Simulation summary

1. GaSb(110)/hexagonal BN(0001): r²SCAN+rVV10 with HSE06 band edges VBM of GaSb relative to BN 2.19 eV, CBM of GaSb relative to BN -2.72 eV
2. CaS(100)/Si<sub>3</sub>Ge(112) [diamond structure (110)], coincidence cell 3: r²SCAN+rVV10 with HSE06 band edges VBM of CaS relative to Si<sub>3</sub>Ge -2.07 eV, CBM of CaS relative to Si<sub>3</sub>Ge 0.498 eV
3. RbF(100)/LiO(10-10): r²SCAN+rVV10 with HSE06 band edges VBM of RbF relative to LiO -2.65 eV, CBM of RbF relative to LiO 0.728 eV
4. Pnma GeS(100) on C2/c CaAl4O7(100): r²SCAN+rVV10 with HSE06 band edges VBM of GeS relative to CaAl<sub>4</sub>O<sub>7</sub> 3.34 eV, CBM of GeS relative to CaAl<sub>4</sub>O<sub>7</sub> -0.855 eV
5. orthorhombic Ag2BaSnSe4(001) deposited on cubic BeSe(100): r²SCAN+rVV10 with HSE06 band edges VBM of Ag<sub>2</sub>BaSnSe<sub>4</sub> relative to BeSe 1.61 eV, CBM of Ag<sub>2</sub>BaSnSe<sub>4</sub> relative to BeSe -0.856 eV
6. Fd-3m MgAl2O4(111) on Pbcm CaNb2O4(010): r²SCAN+rVV10 with HSE06 band edges VBM of MgAl<sub>2</sub>O<sub>4</sub> relative to CaNb<sub>2</sub>O<sub>4</sub> -3.35 eV, CBM of MgAl<sub>2</sub>O<sub>4</sub> relative to CaNb<sub>2</sub>O<sub>4</sub> 1.83 eV
7. F-43m AlSb(100) on Fm-3m KCl(100): r²SCAN+rVV10 with HSE06 band edges VBM of AlSb relative to KCl 4.01 eV, CBM of AlSb relative to KCl -1.03 eV
8. F-43m LiAlGe(110) on F-43m SiC(110): r²SCAN+rVV10 with HSE06 band edges VBM of LiAlGe relative to SiC 1.98 eV, CBM of LiAlGe relative to SiC 0.0819 eV
9. LiBr(100)/BeO(10-10): r²SCAN+rVV10 with HSE06 band edges VBM of LiBr relative to BeO 1.86 eV, CBM of LiBr relative to BeO -1.60 eV
10. GdAlO<sub>3</sub>(001)/GdTaO<sub>4</sub>(001): r²SCAN+rVV10 with HSE06 band edges (remark: 4f levels left out) VBM of GdAlO<sub>3</sub> relative to GdTaO<sub>4</sub> 0.271 eV, CBM of GdAlO<sub>3</sub> relative to GdTaO<sub>4</sub> 1.51 eV
11. hexagonal CdSe(11-20)/PtS(112): r²SCAN+rVV10 with HSE06 band edges VBM of CdSe relative to PtS -0.424 eV, CBM of CdSe relative to PtS -0.533 eV
12. Fm-3m SrF2(111) on I4/mmm KAgO(110): r²SCAN+rVV10 with HSE06 band edges VBM of SrF<sub>2</sub> relative to KAgO -4.57 eV, CBM of SrF<sub>2</sub> relative to KAgO 1.54 eV
13. CsF(100)/Ba<sub>2</sub>ZrO<sub>4</sub>(001): r²SCAN+rVV10 with HSE06 band edges VBM of CsF relative to Ba<sub>2</sub>ZrO<sub>4</sub> -2.80 eV, CBM of CsF relative to Ba<sub>2</sub>ZrO<sub>4</sub> -0.0639 eV
14. SrTiO<sub>3</sub>(110)/NaInS<sub>2</sub>(10-14), coincidence cell 2: r²SCAN+rVV10 with HSE06 band edges VBM of SrTiO<sub>3</sub> relative to NaInS<sub>2</sub> -1.56 eV, CBM of SrTiO<sub>3</sub> relative to NaInS<sub>2</sub> -1.03 eV
15. BaO(100)/Sr<sub>2</sub>Sn(001): r²SCAN+rVV10 with HSE06 band edges VBM of BaO relative to Sr<sub>2</sub>Sn -3.23 eV, CBM of BaO relative to Sr<sub>2</sub>Sn -0.534 eV
16. YOF(0001)/cubic GaN(111)A: r²SCAN+rVV10 with HSE06 band edges VBM of YOF relative to GaN -1.75 eV, CBM of YOF relative to GaN 1.91 eV
17. MgBr<sub>2</sub>(0001)/TiO<sub>2</sub>(110) [P4<sub>2</sub>/mnm]: r²SCAN+rVV10 with HSE06 band edges VBM of MgBr<sub>2</sub> relative to TiO<sub>2</sub> 0.162 eV, CBM of MgBr<sub>2</sub> relative to TiO<sub>2</sub> 2.25 eV
18. BeO(11-20)/CaZnF<sub>4</sub>(101): r²SCAN+rVV10 with HSE06 band edges VBM of BeO relative to CaZnF<sub>4</sub> 2.39 eV, CBM of BeO relative to CaZnF<sub>4</sub> 4.16 eV
19. RbCl(110)/BaAgSb(10-12), coincidence cell 2: r²SCAN+rVV10 with HSE06 band edges VBM of RbCl relative to BaAgSb -4.78 eV, CBM of RbCl relative to BaAgSb 1.16 eV
20. La<sub>2</sub>O<sub>2</sub>S(0001)/hexagonal MoS<sub>2</sub>(0001): r²SCAN+rVV10 with HSE06 band edges VBM of La<sub>2</sub>O<sub>2</sub>S relative to MoS<sub>2</sub> -0.0792 eV, CBM of La<sub>2</sub>O<sub>2</sub>S relative to MoS<sub>2</sub> 2.56 eV
21. P21/c Ag2SiS3(001) on Fm-3m NaF(100): r²SCAN+rVV10 with HSE06 band edges VBM of Ag<sub>2</sub>SiS<sub>3</sub> relative to NaF 2.88 eV, CBM of Ag<sub>2</sub>SiS<sub>3</sub> relative to NaF -3.45 eV
22. NdOCl(001)/Bi<sub>2</sub>O<sub>2</sub>Se(103): r²SCAN+rVV10 with HSE06 band edges (remark: 4f levels left out) VBM of NdOCl relative to Bi<sub>2</sub>O<sub>2</sub>Se -1.99 eV, CBM of NdOCl relative to Bi<sub>2</sub>O<sub>2</sub>Se 3.00 eV
23. Li<sub>2</sub>S(110)/cubic PbTiO<sub>3</sub>(100), coincidence cell 2: r²SCAN+rVV10 with HSE06 band edges VBM of Li<sub>2</sub>S relative to PbTiO<sub>3</sub> 0.771 eV, CBM of Li<sub>2</sub>S relative to PbTiO<sub>3</sub> 2.39 eV
24. Fm-3m CaF2(110) on Pnma SrTa2O6(001), fit 2: r²SCAN+rVV10 with HSE06 band edges VBM of CaF<sub>2</sub> relative to SrTa<sub>2</sub>O<sub>6</sub> -2.05 eV, CBM of CaF<sub>2</sub> relative to SrTa<sub>2</sub>O<sub>6</sub> 2.64 eV
25. Sc<sub>2</sub>Si<sub>2</sub>O<sub>7</sub>(010)/CdTe(110): r²SCAN+rVV10 with HSE06 band edges VBM of Sc<sub>2</sub>Si<sub>2</sub>O<sub>7</sub> relative to CdTe -3.42 eV, CBM of Sc<sub>2</sub>Si<sub>2</sub>O<sub>7</sub> relative to CdTe 1.67 eV
26. P4mm PbTiO3(100) on Pbam PbZrO3(100): r²SCAN+rVV10 with HSE06 band edges VBM of PbTiO<sub>3</sub> relative to PbZrO<sub>3</sub> -0.0234 eV, CBM of PbTiO<sub>3</sub> relative to PbZrO<sub>3</sub> -0.700 eV
27. SnTe(110)/BaSiN<sub>2</sub>(010): r²SCAN+rVV10 with HSE06 band edges VBM of SnTe relative to BaSiN<sub>2</sub> 0.114 eV, CBM of SnTe relative to BaSiN<sub>2</sub> -3.77 eV
28. LiBr(100)/K<sub>2</sub>HgO<sub>2</sub>(001): r²SCAN+rVV10 with HSE06 band edges VBM of LiBr relative to K<sub>2</sub>HgO<sub>2</sub> -2.46 eV, CBM of LiBr relative to K<sub>2</sub>HgO<sub>2</sub> 0.391 eV
29. Fm-3m Li2Se(111) on F-43m CuI(111)B, fit 3: r²SCAN+rVV10 with HSE06 band edges VBM of Li<sub>2</sub>Se relative to CuI -0.261 eV, CBM of Li<sub>2</sub>Se relative to CuI 0.860 eV
30. ScAlN<sub>2</sub>(100) [wurtzite (11-20)]/AgCu<sub>2</sub>PS<sub>4</sub>(110): r²SCAN+rVV10 with HSE06 band edges VBM of ScAlN<sub>2</sub> relative to AgCu<sub>2</sub>PS<sub>4</sub> 0.116 eV, CBM of ScAlN<sub>2</sub> relative to AgCu<sub>2</sub>PS<sub>4</sub> 1.83 eV
31. MgBr<sub>2</sub>(0001)/WS<sub>2</sub>(0001): r²SCAN+rVV10 with HSE06 band edges VBM of MgBr<sub>2</sub> relative to WS<sub>2</sub> -2.42 eV, CBM of MgBr<sub>2</sub> relative to WS<sub>2</sub> 1.54 eV
32. SnF<sub>4</sub>(001)/LiF(100): r²SCAN+rVV10 with HSE06 band edges VBM of SnF<sub>4</sub> relative to LiF -3.62 eV, CBM of SnF<sub>4</sub> relative to LiF -9.93 eV